At the transition-state theory on optB88-vdW//r2SCAN+rVV10 level, the reaction C5H14NSi* → CH2* + C4H12NSi* at a full inhibitor layer of (dimethylamino)trimethylsilane (bound by SiMe3(NMe2) → SiC5H14N* + ½ H2; 2.2 per nm²) on clean Ru(10-10) surface (lateral cell area: 0.92 nm²) (remark: r2SCAN+rVV10 missed its lab check on layers' densities and losses; faster ways of decomposing weren't searched; its electronic state is in doubt; r2SCAN+rVV10's magnetism here may be an artefact; the product can fall back, so it assumes a further step that takes 1 s; the products may lie far above their lowest places; with estimated vibrations) shows a log10 of the site-normalised net rate (s⁻¹) at 150 °C, parallel reactions not considered of 2.4, a log10 of the site-normalised net rate (s⁻¹) at 250 °C, parallel reactions not considered of 1.8, a log10 of the site-normalised net rate (s⁻¹) at 350 °C, parallel reactions not considered of 1.3 and a log10 of the site-normalised net rate (s⁻¹) at 450 °C, parallel reactions not considered of 1.0.
At the optB88-vdW//r2SCAN+rVV10 level, the reaction [C6H6N]* + MoCp2H2 → H* + [C6H6N]MoH(C5H5)2* (MoCp2H2 = bis(cyclopentadienyl)dihydridomolybdenum) at a full inhibitor layer of aniline (bound by aniline → C6H6N* + ½ H2; 2.7 per nm²) on clean W(110) surface (lateral cell area: 1.48 nm²) (remark: not checked against measurements) shows a ΔE, separated reactants → adsorbed products of -0.44 eV.
According to transition-state theory on optB88-vdW//r2SCAN+rVV10, (tert-butylimido)tris(dimethylamido)tantalum adsorbed on a full inhibitor layer of (dimethylamino)trimethylsilane (bound by SiMe3(NMe2) + H* → SiC3H9* + C2H7N; 2.8 per nm²), less one molecule per cell, on a-SiO2 (4.1 OH/nm²) (lateral cell area: 1.45 nm²) (remark: not checked against measurements; one patch of a glass that a learned potential made; the slab has a lower form; with estimated vibrations) has a log10 k_des (k_des in s⁻¹) for desorption of the intact molecule at 150 °C of 8.3, a log10 k_des (k_des in s⁻¹) for desorption of the intact molecule at 250 °C of 10.5 and a log10 k_des (k_des in s⁻¹) for desorption of the intact molecule at 350 °C of 12.0.
At the transition-state theory on optB88-vdW//r2SCAN+rVV10 level, the reaction O-H* + MoO2Cl2 → O-MoO2Cl* + HCl at a full inhibitor layer of acetylacetone (enol) (bound by Hacac + OH* → C5H7O2* + H2O; 3.6 per nm²), less one molecule per cell, on amorphous Al2O3 with 7.2 OH per nm² (1.11 nm² cell, gas at 10 Pa) (remark: not checked against measurements; from a constrained structure, not a true saddle; one patch of a glass that a learned potential made; the slab has a lower form; the top may be a constrained point on the way into the layer; with estimated vibrations) shows an activation energy for reaction out of the adsorbed state from the Arrhenius equation at 400 °C of 0.21 eV.
At the transition-state theory on rev-vdW-DF2//r2SCAN+rVV10 level, the reaction C6H4N3* + H2 → benzotriazole + H* at a full inhibitor layer of benzotriazole (bound by benzotriazole → C6H4N3* + ½ H2; 5.0 per nm²) on bare TiN(100) (1.78 nm² cell, gas at 10 Pa) (remark: r2SCAN+rVV10 missed its lab check on layers' densities and losses) shows an activation energy for reaction out of the adsorbed state from the Arrhenius equation at 250 °C of 0.44 eV, a common logarithm of the forward reaction rate coefficient (per second, from the adsorbed state) at 250 °C of 7.9, a lg(k_rev/s⁻¹), T = 250 °C of 9.6, an E_a,des of the gaseous product at 250 °C (Arrhenius) of 1.60 eV, a decadic logarithm of the rate constant for release of the gaseous product from the surface in s⁻¹ at 250 °C of 3.7 and a log10 γ (γ = reaction probability per collision) at 250 °C of -12.7.
At the transition-state theory on r2SCAN+rVV10 level, H2 adsorbed on a full inhibitor layer of C6H6 (bound by C6H6 → C6H5* + ½ H2; 2.6 per nm²) on clean Mo(110) surface (1.54 nm² periodic slab, gas held at 10 Pa) (remark: this method missed its lab check on layers' densities and losses) shows a log₁₀ of the equilibrium fractional surface coverage of the undissociated molecule at 250 °C, reactions excluded of -8.0.
According to transition-state theory on rev-vdW-DF2//r2SCAN+rVV10, the reaction Mo(cht)(CO)2* + H2 → MoH(cht)(CO)2* + H* (with that H on an atom that held the fragment, with further changes of bonds) on product state of Mo(cht)(CO)3 → Mo(cht)(CO)2* + CO on amorphous HfO2 with 6.7 OH per nm² (1.19 nm² periodic slab, gas held at 10 Pa) (remark: not checked against measurements; one patch of a glass that a learned potential made; other bonds change too; the precursor's own reaction is doubtful; the reference surface relaxed to a lower form; the saddle may be that of another motion; the surface rearranged as it relaxed; with estimated vibrations) has a common logarithm of the forward reaction rate coefficient (per second, from the adsorbed state) at 250 °C of 2.7.
According to transition-state theory on r2SCAN+rVV10, the reaction Hf(NMe2)4 → Hf(NMe2)3* + NMe2* (Hf(NMe2)4 = tetrakis(dimethylamido)hafnium) at a full inhibitor layer of isopropanol (bound by iPrOH → C3H7O* + ½ H2; 3.4 per nm²) on clean Cu(111) surface (1.48 nm² periodic slab, gas held at 10 Pa) (remark: not checked against measurements; from a constrained structure, not a true saddle; the inhibitors move aside, over an unknown barrier; with estimated vibrations) has a base-10 logarithm of the Arrhenius A factor for reaction from the adsorbed precursor state in s⁻¹ at 250 °C of 9.9 and a common logarithm of the forward reaction rate coefficient (per second, from the adsorbed state) at 250 °C of -11.5.
According to transition-state theory on optB88-vdW//r2SCAN+rVV10, the reaction O-H* + MoF6 → O-MoF5* + HF on Si0.5Ge0.5(100), with OH on each dimer's Si and H on its Ge, on alternate sides of the row (1.22 nm² cell, gas at 10 Pa) (remark: r2SCAN+rVV10 missed its lab check on sticking probabilities; an electron probably moves on adsorption; one random arrangement of the alloy) has a log10 of the site-normalised net rate (s⁻¹) at 150 °C, parallel reactions not considered of 4.1, a log10 of the site-normalised net rate (s⁻¹) at 250 °C, parallel reactions not considered of 4.0, a log10 of the site-normalised net rate (s⁻¹) at 350 °C, parallel reactions not considered of 3.5 and a log10 of the site-normalised net rate (s⁻¹) at 450 °C, parallel reactions not considered of 3.0.